Computed values

According to PBEsol on rescaled r²SCAN geometries, a free-standing 0.46 nm diameter [110] nanowire of Nb3Al in Pm-3n (7 atoms per repeat, as Al2Nb5) has a largest atomic moment, m_max of 1.15 Bohr magnetons, a minimum local magnetic moment (negative if antiparallel to the largest) of -0.06 Bohr magnetons and a sum of local magnetic moments per 7-atom cell of 1.51 Bohr magnetons.